Calculated properties

Crystal & Symmetry & Case & experiment & Method & Remark & Result \\
\hline
Hf2ZrTiN4 & R-3m & - & - & PET-MAD-S 1.6 (machine-learned potential) & without LO-TO splitting & maximum zone-center phonon frequency (no LO-TO splitting) 547 1/cm \\
Y$_5$RuAg$_4$ & No. 123 & (101) facet, film 10.3 angstroms in thickness & - & BEEF-vdW & - & workfunction 3.57 eV \\
LaPrAg$_2$O$_5$ & No. 8 & - & - & SevenNet-0 (machine-learned potential) & - & θ$_D$ from elastic constants 283.8 K \\
K4Ru2OCl10 & I4/mmm & Ca substituting for K (12-fold site), 12.5% Ca & - & EV93 & - & total spin magnetic moment of the cell 0.998 μ_B; highest spin magnetic moment among all atomic sites 0.265 μ_B \\
NaIn2I3 & Immm & (001) surface, 7.2 Å film & - & GGA-PBEsol & - & electron affinity χ 3.61 eV \\
MoRuGe & No. 187 & - & - & r²SCAN & - & mean atomic volume 14.5 Å³ per atom \\
Sr$_2$ZnO$_3$ & No. 15 & (001) facet, film 17.7 angstroms in thickness & - & HSE12s & - & calculated energy band gap 3.78 eV \\
V$_2$Si$_2$O$_7$ & No. 227 & Cl$_{\mathrm{O}}$ (next to 2 Si), sublattice concentration 1/28 & - & GGA-PBEsol & - & substitution energy E$_{sub}$ 5.43 eV \\
Sr$_2$AsPF$_2$ & No. 6 & - & - & r²SCAN & - & calculated density 4.424 g/cm3; ⟨d$_{NN}$⟩ 2.445 Å; mean interatomic distance between arsenic and its 2 nearest neighbouring atoms 2.367 Å; mean interatomic distance between phosphorus and its 2 nearest neighbouring atoms 2.367 Å \\
MgNi$_6$Ge$_6$ & No. 191 & (10-11) facet, film 7.6 angstroms in thickness & - & LDA & - & workfunction 4.70 eV \\
Sc3Cu3SiGe2 & P31m & Au substituting for Cu, 1 in 9 & - & HSE12 & - & electronic density of states near the Fermi level (within about 0.4 eV) 0.108 states/eV per atom \\
half-Heusler LiZnAs & - & (110) facet, film 12.5 angstroms in thickness & bulk LiZnAs (F-43m): band gap 1.5 eV (direct) & HISS+SOC & - & calculated energy band gap 1.88 eV \\
Pt$_5$Al & No. 189 & - & - & r²SCAN & - & electronic density of states near the Fermi level (within about 0.4 eV) 0.909 states/eV per atom \\
X1-La$_2$SiO$_5$ & - & - & - & AM05 & doubtful: it includes the strain energy of another functional's geometry & formation energy from the elements -3.42 eV per atom \\
HfPdNiAl & P-6m2 & (11-20) surface, 10.4 Å film & - & PET-OMat-S (machine-learned potential) & - & surface energy γ 1.79 J/m² \\
ordered Cs$_{0.5}$K$_{0.5}$C & No. 62 & (010) facet, film 11.7 angstroms in thickness & - & HSE & - & ionization potential (IP) 4.06 eV \\